Computed values

compound & space group & case & functional & remark & WF [eV] \\
\hline
tetragonal Au$_{2}$MnMg & No. 123 & (110) surface, 9.1 Å thick & DFT (PBEsol) & - & 4.28 \\
trigonal NiPd$_{2}$Sb$_{6}$ & No. 162 & (10$\bar{1}$0) surface, 11.4 Å thick & DFT (PBEsol) & - & 4.64 \\
tetragonal CuThPO & No. 129 & (100) surface, 5.8 Å thick & DFT (PBEsol) & - & 3.52 \\
orthorhombic Al$_{2}$Mo & No. 63 & (001) surface, 5.5 Å thick & r2SCAN meta-GGA & - & 4.32 \\
Mg3Sc4Hf & P4/mmm & (110) surface, 9.1 Å film & HSE06 hybrid DFT & - & 3.29 \\
Ce2Ni2Sn & Immm & (010) surface, 5.8 Å film & r2SCAN meta-GGA & doubtful & 4.03 \\
cubic GaCoTaLi & No. 216 & (110) surface, 4.1 Å thick & r2SCAN+rVV10 & - & 3.34 \\
Ca3Zn2As4 & C2/m & (010) surface, 8.2 Å film & DFT (PBEsol) & - & 3.69 \\
tetragonal Mo$_{4}$WSi$_{3}$ & No. 140 & (101) surface, 10.9 Å thick & HSE06 hybrid DFT & - & 4.48 \\
Y$_{2}$MgSe$_{3}$ & - & film with its surfaces parallel to the (001) planes, about 9 Å thick, orientation given in the ordered crystal's axes, with dysprosium in place of the outermost yttrium & PBEsol+U & - & 2.21 \\
monoclinic Sn$_{2}$AuPdLa & No. 11 & (010) surface, 6.9 Å thick & HSE06 hybrid DFT & - & 4.09 \\
ZrNbCGe & P-3m1 & (11-20) surface, 6.5 Å film & r2SCAN+rVV10 & - & 3.74 \\
cubic AlNiMoTa & No. 216 & (110) surface, 6.5 Å thick & HSE06 hybrid DFT & - & 4.51 \\
tetragonal SnInMg$_{2}$Sr & No. 107 & (100) surface, 9.3 Å thick & r2SCAN+SOC & doubtful: the k-mesh, or the interpolation on it, may be too coarse & 3.51 \\
Ir2AuZn3 & P4/mmm & (110) surface, 8.7 Å film & r2SCAN+SOC & - & 5.02 \\
monoclinic Sc$_{3}$Te$_{4}$ & No. 12 & (001) surface, 6.3 Å thick & HSE06 hybrid DFT & - & 4.76 \\